Computed values

HfZr2NiSi4 (Pm), -0.75% biaxial strain in the (010) plane
functional: MACE-MPA-0 (machine-learned potential)
energy relative to the unstrained cell: 1.255 meV/atom
mean in-plane stress, positive in tension: -1.653 GPa

Al₆Ni₄PtIr (I4mm)
functional: OFR2
energy of formation: -0.7 eV per atom

FeNb₃ZrN₅ (Imm2)
functional: DFT (PBEsol)
density: 7.814 g/cm³
mean distance to the nearest neighbour: 2.126 Å
lattice constant a: 3.107 Å
lattice constant b: 4.321 Å
lattice constant c: 15.70 Å
mean distance from the Fe site to its 6 nearest neighbours: 2.204 Å

RhThAs (F-43m)
functional: r2SCAN meta-GGA
volume: 23 Å³ per atom

Nb₄Ta₂Al (C2/m)
functional: r2SCAN meta-GGA
energy of formation: -0.1 eV per atom

MgZrPd2 (Cmmm), +4.5% biaxial strain in the (100) plane, other dimensions held
functional: PET-OMAD-S (machine-learned potential)
remark: doubtful: it relaxed to a cell whose proportions differ from the given one's by over 8%
energy relative to the unstrained cell: 44.65 meV/atom
mean in-plane stress, positive in tension: 8.604 GPa

Zn₃Pb₂S₅ (R3m), at 3 GPa
functional: HSE06 hybrid DFT
computed smallest direct gap: 1.631 eV

Hg₅ZnS₂Te₄ (P3m1)
functional: DFT (PBEsol)
energy of formation: -0.2 eV per atom